| compound | space group | case | functional | DOS near EF (about ±0.2 eV) [states/eV per atom] |
|---|---|---|---|---|
| tetragonal Cu4AuSc5 | P4/mmm | (101) slab, 12.7 Å film | LDA | 0.848 |